{"formula": "Mg-doped tetragonal (P42/nmc) Hf0.75Zr0.25O2 with Mg on 6.25% of cation sites and compensating vacancies on 3.12% of O sites", "case": "unstressed, disorder represented by a single Hf23Zr7Mg2O62 quasirandom cell", "xc": "r²SCAN+rVV10", "remark": "the tetragonal cell is distorted, and is tetragonal only on average", "mean Bader net atomic charge on magnesium [e]": 1.77, "mean Bader net atomic charge on hafnium [e]": 2.73, "mean Bader net atomic charge on zirconium [e]": 2.70, "mean Bader net atomic charge on oxygen [e]": -1.37}